{"formula": "c-boron nitride", "case": "H at an interstitial site neighboring a Mg-for-B substitution, charge +1, spin 1/2, about Cs symmetry, nucleus: B with 4 N at 1.52 to 1.57 Å, 1.52 Å from the atom with the most spin, mean of 2 alike", "xc": "HSE06", "remark": "probably depends on the cell's size; in a test radical the isotropic part was over 25% off the all-electron value", "principal ¹¹B hyperfine value (smallest in size) [MHz]": -12.2, "principal ¹¹B hyperfine value (middle in size) [MHz]": -15.4, "principal ¹¹B hyperfine value (largest in size) [MHz]": -17.6, "core-polarization part of the isotropic ¹¹B hyperfine coupling [MHz]": 0.48}